When Ga on Ru's site in amorphous Ru72B28 (mean over sites) is calculated with RPBE on r2SCAN geometries (remark: the same calculation in r2SCAN missed its lab check; a learned potential made the glass; some hops end in hardly any well; some hops differ from the host atom's; only 2 sites gave a value; sites were chosen for an easy hop of the host's atom), the activation energy of the vacancy hop relative to that of Ru itself (difference in barriers minus vacancy binding) is -0.80 eV. When an unsupported 3-cation-layer HfO<sub>2</sub> (210) slab cleaved from the antipolar Pbca phase (indexing cell: 10.0 × 5.2 × 5.0 Å, adsorbates: none) is calculated with r2SCAN on r2SCAN+rVV10 geometries (remark: not checked against measurements; it may have no barrier to the lower form; only metastable), the unsigned vacuum potential jump ΔV<sub>vac</sub> between opposite faces is 0.27 eV. When Be<sub>Ni</sub> in orthorhombic Ni<sub>2</sub>Si (nickel silicide) (Pnma) (most favorable crystallographically distinct site) is calculated with DFT-r2SCAN, the Be Bader charge is 1.57 e, the magnetic moment on the Be atom is 0 μB, the relaxation volume is -1.0 Å³, the closest Be-Ni contact is 2.30 Å and the closest Be-Si contact is 2.43 Å. When vacancy-mediated migration of Hf in cubic Au (Fm-3m) (on the Au sublattice, in a pair with one Au vacancy) is calculated with DFT-r2SCAN (remark: not checked against measurements), the E<sub>m</sub> (3D) is 1.44 eV, the highest saddle-point energy for solute jumps, relative to the most stable solute–vacancy pair is 1.44 eV and the E<sub>b</sub>(solute–vacancy), with E<sub>b</sub> > 0 for attraction is 0.07 eV.